First-principles data

* TiFe, (110) film, about 12 Å thick, with Cr for the outermost Fe: DFT-PBEsol average DOS within approximately ±0.2 eV of the Fermi level 0.806 states/eV per atom
* rutile VO2(100) surface, 11.3 Å film: DFT-PBEsol average DOS within approximately ±0.2 eV of the Fermi level 0.439 states/eV per atom
* Fe4Co (space group I4/mmm), (001) surface, 14.1 Å film: r2SCAN+rVV10 average DOS within approximately ±0.2 eV of the Fermi level 0.692 states/eV per atom, spin polarization near the Fermi level -63.67 %, maximum atom-resolved spin moment 3.095 μB
* Pd2Ni3, (100) film, about 7 Å thick ({211} on the underlying cubic axes): DFT-PBE average DOS within approximately ±0.2 eV of the Fermi level 1.639 states/eV per atom, spin polarization near the Fermi level -81.34 %, maximum atom-resolved spin moment 0.844 μB